First-principles data

- amorphous In-Ga oxide (In:Ga = 1:1), In atom (bonded to 6 O at 2.17 to 2.30 Å), defect-free, quenched sample 2: DFT-r2SCAN (remark: such values missed their lab check, which had only other elements; a learned potential made the glass) ¹¹⁵In NMR quadrupolar coupling parameter C_Q 190 MHz, EFG tensor asymmetry 0.35
- 4H-SiC (P63mc), interstitial Ni, 4H polytype, charge +2, spin 1, about C3v symmetry, nucleus: C with 4 Si at 1.91 to 1.95 Å and 1 Ni at 2.26 Å, 2.26 Å from the atom with the most spin, mean of 3 alike: DFT-HSE06 isotropic ¹³C hyperfine coupling constant 22.1 MHz, ¹³C anisotropic hyperfine parameter b (A∥ = a + 2b) 5.37 MHz, net spin within the atom's Voronoi cell 0.084 electrons, integrated s spin density inside the atomic PAW sphere 0.008 electrons, spin-up minus spin-down p occupation in the atom's PAW sphere 0.047 electrons
- the reaction Ru(PhEt)(chd)(g) + 28 H2O(g) → Ru(s) + 14 CO2(g) + 37 H2(g), PhEt: ethylbenzene, chd: 1,3-cyclohexadiene: optB88-vdW//rev-vdW-DF2 (remark: this method missed its lab check, putting depositions too far uphill) E_elec(products) − E_elec(reactants) 11.40 eV, Δ_rG at 200 °C, p_i = 1 bar for every gas -6.45 eV, Δ_rG at 300 °C, p_i = 1 bar for every gas -8.80 eV, Δ_rG at 400 °C, p_i = 1 bar for every gas -11.26 eV
- SiH4 on Si(110) terminated by one H atom per surface Si atom, molecularly adsorbed at 0.80 per nm²: RPA+rSE@PBEsol//r2SCAN+rVV10 (remark: not checked against measurements) adsorption energy, defined as E(adsorbate/surface) − E(surface) − E(free adsorbate) -0.15 eV
- amorphous mixed oxide of indium, gallium and zinc in the atomic proportions 1:3:2, O atom (bonded to 1 In and 2 Ga; 3.39 Å from the defect) at an O vacancy holding one H (charge -1; as H on metal; the missing O was bonded to 2 In, 1 Ga and 1 Zn; nearest metals Ga at 1.8 Å, In at 1.9 Å, Zn at 2.6 Å, In at 3.0 Å and Ga at 3.6 Å): HSE06 on r2SCAN geometries (remark: such values missed their lab check; a learned potential made the glass; it may ionize in a larger cell; metals trap two of the electrons, and in HSE06 such forms are almost never as stable as charge +1) C_Q (e²qQ/h) of ¹⁷O 4.91 MHz
- otherwise H-terminated Ge(110), band of the rock of PH2 bonded to Ge (one mode per cell) at the reacting site after the step PH3(g) → PH2* + H* (at two bonded surface atoms (bare Ge and bare Ge)), 1.4 nm² per periodic cell: r2SCAN+rVV10 (remark: the product may have lower forms) harmonic frequency 665 1/cm, harmonic freq. (deuterated, H → D) 479 1/cm
- α-quartz SiO2, oxygen vacancy next to a substitutional fluorine impurity at the oxygen site (V_O–F_O), charge 0, spin 1/2, about C1 symmetry, nucleus: O with 2 Si at 1.61 to 1.62 Å, 3.41 Å from the atom with the most spin: DFT-HSE06 ¹⁷O isotropic hyperfine coupling constant -33.1 MHz, uniaxial hyperfine constant b of the oxygen-17 nucleus (A∥ = a + 2b) -2.42 MHz, electric quadrupole interaction constant eQV_zz/h of O-17 -5.40 MHz, asymmetry parameter of the electric-field-gradient (EFG) tensor 0.16, net spin within the atom's Voronoi cell 0.019 electrons, integrated s spin density inside the atomic PAW sphere 0.004 electrons
- free-standing 2H-MoTe2 monolayer with Sn at the Te site: dielectric-dependent range-separated hybrid r2SCAN (remark: a charge is only barely stable) stable charge state at midgap Fermi level 0.00 e, most positive thermodynamically stable charge 1 e, most negative thermodynamically stable charge -2 e
- production of NH2⁻ plus In(NH2)2 by dissociative attachment of a free electron to vapor-phase In(NH2)3: r2SCAN-D4//ωB97X-D3(BJ) (remark: not checked against measurements) thermodynamic threshold energy at 0 K 2.22 eV
- elementary step Rh(C2H5)(PF3)2* → Rh(PF3)2* + C2H5* on RhAl(110) with mixed Al/Rh termination: RPBE//rev-vdW-DF2 E_TS − E_IS, with the adsorbed reactant as initial state 0.42 eV
- (210) Al3Sc surface (No. 221), outer planes as cut: Al2/AlSc/Al2/AlSc at depths of 0.0/0.9/1.8/2.7 Å: rev-vdW-DF2 (remark: not checked against measurements) specific surface energy (at mid-range chemical potentials) 1.64 J/m2, specific surface energy (Al-poor limit) 1.74 J/m2, specific surface energy (Al-rich limit) 1.55 J/m2
- gaseous ReO3(NH2)⁻, doublet, anion of: amidotrioxorhenium: ωB97X-D3(BJ) ZPE 0.934 eV, harmonic frequency of the softest vibrational mode 140 1/cm, highest harmonic vibrational frequency 3701 1/cm